Calculated properties

Calculations on a Ga atom (bonded to 5 O at 1.85 to 2.05 Å) in amorphous In-Ga oxide (In:Ga = 1:2) (defect-free, quenched sample 3) with r²SCAN with semicore states (remark: such values missed their lab check; a learned potential made the glass) yield a ⁷¹Ga QCC (C_Q) of 28.0 MHz. Calculations on Mo_Ga in Al1 Ga3 P4 [P-43m] (ordered alloy) with DD-RSH-CAM yield a q_max (stable charge states) of 1 e and a lowest thermodynamically stable charge state of -1 e. Calculations on Ge–N bond cleavage in GeF3-NH2 (a cluster model of an oxidized germanium nitride surface) by H3PO4 in aqueous solution (3 additional explicit H₂O, etchant at 1 mol L⁻¹, associative reaction path) with PBE0-D3(BJ)/SMD//B3LYP-D4 (remark: this method missed its lab check) yield a largest free energy barrier at 25 °C measured from the reactants or any preceding minimum of 89.4 kJ/mol and a log10 of the per-bond transition state theory rate in s⁻¹ at 25 °C in 1 M etchant of -2.9. With r²SCAN+rVV10//rev-vdW-DF2, we obtain for solid Fe(C5H4F)2 (C5H4F has SMILES Fc1cc[cH-]c1) (molecular crystal, space group P21/c, 4 formula units per primitive cell) (remark: the same calculation in rev-vdW-DF2 missed its lab check on differences between like compounds) an energy of sublimation in the static-lattice approximation of 99.1 kJ/mol and a ΔH_subl at T = 298 K of 93.2 kJ/mol. With LAK on r²SCAN geometries, we obtain for a Zn atom (bonded to 4 O; 2.39 Å from the defect) at interstitial H (charge +1; as a hydroxyl; nearest metals Zn at 2.4 Å, Ga at 2.6 Å, In at 2.7 Å, Ga at 2.9 Å and Ga at 3.3 Å) in amorphous 1:4:1 indium-gallium-zinc oxide (remark: such values missed their lab check; a learned potential made the glass) a zinc-67 quadrupolar coupling C_Q of 18.3 MHz. With binary-encounter-Bethe (BEB) theory on G0W0 levels//ωB97X-D3(BJ), we obtain for gaseous TeBr4 (name: tellurium tetrabromide) (remark: not checked against measurements) an electron energy at the ionization cross section maximum of 58 eV. With optB88-vdW//rev-vdW-DF2, we obtain for the reaction N2O* → N2* + O* on Ru(0001) precovered with 0.6 cymene per nm² (1.59 nm² cell, cymene: p-cymene) (remark: the same calculation in rev-vdW-DF2 missed its lab check on clean surfaces' barriers) an activation energy (Ea) relative to the adsorbed reactant state of 0.09 eV and a reverse activation energy relative to the separately adsorbed products of 3.04 eV. Calculations on an In atom (bonded to 6 O; 3.35 Å from the defect) at interstitial H (charge -1; as a hydroxyl; nearest metals Ga at 2.3 Å, Ga at 2.6 Å, In at 2.6 Å, Ga at 2.6 Å and In at 2.7 Å) in amorphous ternary oxide containing indium and gallium in a mole ratio of 1 to 1 with r2SCAN (remark: not checked against measurements; a learned potential made the glass; metals trap two of the electrons, and in HSE06 such forms are almost never as stable as charge +1; includes a lasting rearrangement of the glass; without the cell's charged background, about 0.2 eV higher per unit of positive charge; with the core hole its sign may differ) yield a ΔEB(In 1s, initial state) with respect to the pristine-film In average of -0.28 eV and an In 1s binding energy shift in the initial-state approximation, relative to the same atom without the defect of 0.14 eV. Calculations on an O atom (bonded to 3 In; 3.50 Å from the defect) at interstitial H (charge -1; as H on metal; nearest metals In at 1.8 Å, In at 1.9 Å, In at 2.7 Å, In at 3.0 Å and Zn at 3.2 Å) in amorphous 3:2:1 indium-gallium-zinc oxide with r2SCAN (remark: such values missed their lab check; a learned potential made the glass; usually not the lowest form at this charge) yield a ¹⁷O quadrupolar coupling constant C_Q of 2.69 MHz and a ηQ of 0.50. Calculations on the reaction Si-N + CH3OH → Si-OCH3 + H-N of one molecule with one Si-N bond in amorphous SiBCN with 8 at.% H (Si28B24N54C8H10 model) (TS, one representative scissile bond (originally 1.75 Å), attacked Si centre bound to 4 N, leaving-group N bound to 3 Si at 99° and 125° to the scissile bond) with r²SCAN+rVV10 (remark: the glass is a bond-switching model; other bonds change too; the attacked bond doesn't fully break) yield a net Bader charge of the silicon atom under attack of 3.09 e, a QTAIM charge of the leaving N atom of -2.09 e, a QTAIM charge of the molecule's O atom of -1.32 e and a Bader charge of the transferred hydrogen of 0.43 e. Calculations on Ge at the [001] Σ13 (320) symmetric tilt grain boundary in fcc Cu (A = 0.69 nm² per solute) with r2SCAN (remark: not checked against measurements) yield a surface segregation energy from a substitutional site in bulk Cu, solute at its most stable site on either fracture surface (negative if bound) of -0.98 eV. Calculations on Zr interstitial in a-Ni55W45 (largest-void insertion with ionic relaxation, mean of the per-site values) with r2SCAN (remark: this method missed its lab check; a learned potential made the glass; other atoms move most in some hops; single hops understate the barrier to diffusion) yield an Em of the easiest single hop of 2.75 eV. Calculations on an O atom (bonded to 3 Ga; to 2 Ga without the defect; 3.94 Å from the defect) at interstitial H (charge +1; as a hydroxyl; nearest metals Ga at 2.3 Å, Ga at 2.5 Å, Ga at 2.6 Å, Ga at 3.0 Å and Ga at 3.2 Å) in amorphous In-Ga oxide (In:Ga = 1:5) with r2SCAN (remark: not checked against measurements; a learned potential made the glass; without the cell's charged background, about 0.2 eV higher per unit of positive charge; with the core hole its sign may differ) yield a ΔEB(O 1s, initial state) with respect to the pristine-film O average of -0.94 eV and an O 1s binding energy shift in the initial-state approximation, relative to the same atom without the defect of 0.55 eV. Calculations on Te-substituted GaAlAs2 (P-4m2, 3.12% of As atoms replaced, dopant density 6.8×10²⁰ cm⁻³) (ordered-alloy model without spin-orbit coupling, periodic arrangement of neutral dopant atoms, undoped bulk r2SCAN cell dimensions) with LAK on r²SCAN geometries (remark: the same calculation in HSE06 missed its lab check) yield a band-filling shift of the absorption edge for as many electrons in the rigid bands of the dopant-free host of 0.254 eV, a m*_opt (undoped host, rigid bands, same electron concentration) of 0.354 m_0 and a bare plasma frequency ωp of the pristine host under rigid-band n-type doping to the same carrier density of 1.63 eV. Calculations on a V_O–H complex near the Al2O3/GaN(0001) interface (interface 1 between GaN (Ga face, (0001)) and amorphous Al2O3, 1.1 Å into the Al2O3) with HSE06 (remark: one site in one model; this method missed its lab check) yield an isotropic 69Ga hyperfine splitting constant of the atom bearing the most spin density, in the 0 charge state of 3082.7 MHz. With DD-PBE0 on HSE06 geometries, we obtain for the (Ca_Al–V_N) defect complex in w-AlN (charge -1, spin 1/2, about C1 symmetry, nucleus: Al with 3 N at 1.88 to 1.94 Å, 3.17 Å from the atom with the most spin) a spin density integrated over the atom's Voronoi cell of 0.127 electrons. With RPBE//rev-vdW-DF2, we obtain for Hf(N(CH3)2)Cp(NH) adsorbed on Hf/N-terminated HfN(100) (remark: the same calculation in rev-vdW-DF2 missed its lab check) a ΔE_form (ref. Hf(s), CH4(g), NH3(g), H2(g)) of 5.87 eV. With r²SCAN on HSE06 geometries, we obtain for S on N's site next to interstitial H in BN [F-43m] (charge +1, spin 1/2, about Cs symmetry, nucleus: B with 4 N at 1.53 to 1.59 Å, 2.21 Å from the atom with the most spin, mean of 2 alike) (remark: this charge is never the stable one) a CQ(¹¹B) of -0.47 MHz and a spin density integrated over the atom's Voronoi cell of 0.018 electrons. Calculations on a Ga atom (bonded to 4 O; 3.78 Å from the defect) at an O vacancy with one H 3.7 Å away (charge -1; as H on metal; the missing O was bonded to 1 In and 2 Zn; the metals nearest to the vacant site are In at 1.7 Å, Zn at 1.8 Å, Zn at 1.9 Å, Zn at 2.5 Å and Zn at 3.2 Å) in low-density a-InGaZnO4 model with ρ = 5.24 g·cm⁻³ with HSE06 on r²SCAN geometries (remark: such values missed their lab check; a learned potential made the glass; metals trap two of the electrons, and in HSE06 such forms are almost never as stable as charge +1) yield a ⁷¹Ga QCC (C_Q) of 14.6 MHz. With r²SCAN-D4//ωB97X-D3(BJ), we obtain for the reactant complex of the gas-phase ligand exchange Mo(CH2CHCH2)Cp(CO)2 + Al(C2H5)3 → Mo(C2H5)Cp(CO)2 + Al(CH2CHCH2)(C2H5)2 (singlet) (remark: not checked against measurements) a relative enthalpy at 298 K (vs. separated reactants) of -31.5 kJ/mol. With RPBE//rev-vdW-DF2, we obtain for the reaction CH2CH* → C2H2* + H* on Si/Ti-terminated C54-TiSi2(131) (axes a < b < c) an activation energy (Ea) relative to the adsorbed reactant state of 0.80 eV. Calculations on the elementary step *SiHI3 → *SiI3 + *H on tetragonal-phase MoSi2(110) with mixed Mo/Si termination with harmonic transition-state theory on RPBE//rev-vdW-DF2 (remark: it probably has a faster way to split) yield a log10 of the forward rate coefficient in s⁻¹ at 200 °C of 9.2, a log10 of the forward rate coefficient in s⁻¹ at 300 °C of 10.0, a log10 of the forward rate coefficient in s⁻¹ at 400 °C of 10.5, a log10(k_rev/s⁻¹) at 300 °C, per site at unit coverages of 6.8 and a log10 of the reactive uptake coefficient per gas-surface collision at T = 300 °C of 0.0. Calculations on the (Ca_Ga–Zr_Ga) defect complex in β-Ga2O3 (charge +1, spin 1/2, on the Ga site with 6 O at a mean 2.00 Å and the Ga site with 6 O at a mean 2.00 Å, about C1 symmetry, nucleus: Ga with 6 O at 1.93 to 2.07 Å, 2.07 Å from the atom with the most spin) with PBEsol on HSE06 geometries yield a CQ(⁶⁹Ga) of 10.2 MHz and a spin density integrated over the atom's Voronoi cell of -0.004 electrons. Calculations on H_i in sphalerite (ZnS) (total magnetization (μB): 0 for q = +1, 1 for q = 0) with HISS (remark: a lower electronic state was found; one charge is never the lowest (negative U); one vibration describes it poorly; from an extrapolated curve; such values missed their lab check) yield a Huang–Rhys factor on the q = 0 potential energy surface, starting from the q = +1 structure of 54.